Q: What does RPA@r2SCAN give for tetragonal CdP₂ (space group I4₁22, tetragonal)?
A: The ΔE_f is -0.14 eV/atom.

Q: What does HSE06 give for triclinic BaSiTe₃ (space group P1̄, triclinic)?
A: The ΔE_f is -0.87 eV/atom.

Task: estimate the PET-OMAD-S (machine-learned potential) result for monoclinic CaBeSe₂ (space group Cm, monoclinic).
Answer: K_0 45 GPa

Task: estimate the PBEsol+SOC result for Fe3CoMn2 (space group P4/mmm) (at 10 GPa) (remark: doubtful).
Answer: magnetic moment 0.41 μB/atom